{"compound": "NbW₂Mo₉", "space_group": "Immm, no. 71", "system": "+1.5% biaxial strain in the (010) plane", "method": "PET-OMat-S (machine-learned potential)", "remark": "without LO-TO splitting", "highest zone-center phonon [cm-1]": 252}
{"compound": "manganese aluminum (MnAl)", "space_group": "Pm3̄m, no. 221", "system": "+2% biaxial strain in the (111) plane, other dimensions held", "method": "LDA", "remark": "without LO-TO splitting", "highest zone-center phonon [cm-1]": 348}
{"compound": "LaZrCo₂Sn₂", "space_group": "P3̄m1, no. 164", "system": "on the lattice of LaZrCo2Ge2", "method": "MACE-MPA-0 (machine-learned potential)", "remark": "without LO-TO splitting", "highest zone-center phonon [cm-1]": 231}
{"compound": "GeBi₂Se₄", "space_group": "R3̄m, no. 166", "system": "at 1 GPa", "method": "rVV10", "remark": "without LO-TO splitting", "highest zone-center phonon [cm-1]": 176}
{"compound": "Mg2SeI2", "space_group": "P-3m1", "method": "rev-vdW-DF2", "remark": "without LO-TO splitting", "highest zone-center phonon [cm-1]": 306}
{"compound": "LiC₂O₂", "space_group": "C2/m, no. 12", "system": "+2% biaxial strain in the (010) plane, other dimensions held", "method": "PBEsol", "remark": "without LO-TO splitting", "highest zone-center phonon [cm-1]": 1815}
{"compound": "ZrTiPtS6", "space_group": "P3m1", "method": "r²SCAN+D3(BJ)", "remark": "without LO-TO splitting", "highest zone-center phonon [cm-1]": 375}
{"compound": "HfTi3Mo2Pt2", "space_group": "I4mm", "system": "-1.2% biaxial strain in the (110) plane", "method": "r2SCAN", "remark": "without LO-TO splitting", "highest zone-center phonon [cm-1]": 307}
{"compound": "WTaAl₂", "space_group": "Cmmm, no. 65", "method": "PBEsol", "remark": "without LO-TO splitting", "highest zone-center phonon [cm-1]": 359}
{"compound": "SrMoS4", "space_group": "I41/a", "method": "r²SCAN+D3(BJ)-ATM", "remark": "without LO-TO splitting", "highest zone-center phonon [cm-1]": 495}
{"compound": "Co₂SiGe₂", "space_group": "P3̄m1, no. 164", "method": "HSE06", "remark": "without LO-TO splitting", "highest zone-center phonon [cm-1]": 322}
{"compound": "Mg₄CdSe₅", "space_group": "R3m, no. 160", "method": "PBEsol", "remark": "without LO-TO splitting", "highest zone-center phonon [cm-1]": 321}
{"compound": "η-AuSn₄", "space_group": "Ccce, no. 68", "system": "+1.5% uniaxial strain along [100]", "method": "PBEsol", "remark": "without LO-TO splitting", "highest zone-center phonon [cm-1]": 139}
{"compound": "B₃GaN₄", "space_group": "P3m1, no. 156", "method": "r2SCAN", "remark": "without LO-TO splitting", "highest zone-center phonon [cm-1]": 1237}
{"compound": "Ag₂AlGaSSe₃", "space_group": "P1, no. 1", "method": "PBEsol", "remark": "without LO-TO splitting", "highest zone-center phonon [cm-1]": 403}
{"compound": "Ba₂Sr₂AsSbCl₂", "space_group": "P2/m, no. 10", "method": "r2SCAN", "remark": "without LO-TO splitting", "highest zone-center phonon [cm-1]": 152}
{"compound": "LiLaS2", "space_group": "R3m", "method": "PET-MAD-S 1.6 (machine-learned potential)", "remark": "without LO-TO splitting", "highest zone-center phonon [cm-1]": 293}
{"compound": "WRuRhPt", "space_group": "Pmmm, no. 47", "method": "PET-OMat-S (machine-learned potential)", "remark": "without LO-TO splitting", "highest zone-center phonon [cm-1]": 203}
{"compound": "strontium dialuminate (SrAl₄O₇)", "space_group": "C2/c, no. 15", "system": "+1% biaxial strain in the (001) plane", "method": "r2SCAN", "remark": "without LO-TO splitting", "highest zone-center phonon [cm-1]": 949}
{"compound": "Ga₂MoWO₈F₂", "space_group": "P4̄m2, no. 115", "method": "HSE06", "remark": "without LO-TO splitting", "highest zone-center phonon [cm-1]": 1050}
{"compound": "NaLi₂BrI₂", "space_group": "I4/mmm, no. 139", "system": "at 3 GPa", "method": "r2SCAN", "remark": "without LO-TO splitting", "highest zone-center phonon [cm-1]": 213}
{"compound": "RbLi2PBr6", "space_group": "R-3", "method": "optB88-vdW", "remark": "without LO-TO splitting", "highest zone-center phonon [cm-1]": 362}
{"compound": "LuMo5", "space_group": "P4/mmm", "system": "-0.5% uniaxial strain along [100]", "method": "PBEsol", "remark": "without LO-TO splitting", "highest zone-center phonon [cm-1]": 263}
{"compound": "Al₂NP", "space_group": "P3m1, no. 156", "system": "at 3 GPa", "method": "r2SCAN", "remark": "without LO-TO splitting", "highest zone-center phonon [cm-1]": 790}
{"compound": "In₆NP₄As", "space_group": "R3, no. 146", "system": "-1% biaxial strain in the (0001) plane", "method": "PBEsol", "remark": "without LO-TO splitting", "highest zone-center phonon [cm-1]": 466}
{"compound": "Ga₂Al₂P₃Sb", "space_group": "C2, no. 5", "system": "at 3 GPa", "method": "PET-OMat-S (machine-learned potential)", "remark": "without LO-TO splitting", "highest zone-center phonon [cm-1]": 444}
{"compound": "Sc₂InAl₂N₅", "space_group": "C2/m, no. 12", "system": "+1% biaxial strain in the (001) plane", "method": "PBEsol", "remark": "without LO-TO splitting", "highest zone-center phonon [cm-1]": 700}
{"compound": "SrPdZn4", "space_group": "F-43m", "method": "SevenNet-0 (machine-learned potential)", "remark": "without LO-TO splitting", "highest zone-center phonon [cm-1]": 226}
{"compound": "BeCdHg₂Te₄", "space_group": "P4̄2m, no. 111", "method": "r2SCAN", "remark": "without LO-TO splitting", "highest zone-center phonon [cm-1]": 387}
{"compound": "HfOTe", "space_group": "P4/nmm, no. 129", "method": "PBEsol", "remark": "without LO-TO splitting", "highest zone-center phonon [cm-1]": 565}
{"compound": "Ga7As2Sb5", "space_group": "R3m", "method": "PET-OMAD-S+D3(BJ) (machine-learned potential)", "remark": "without LO-TO splitting", "highest zone-center phonon [cm-1]": 256}
{"compound": "TiVW", "space_group": "I4mm", "method": "SevenNet-l3i5 (machine-learned potential)", "remark": "without LO-TO splitting", "highest zone-center phonon [cm-1]": 230}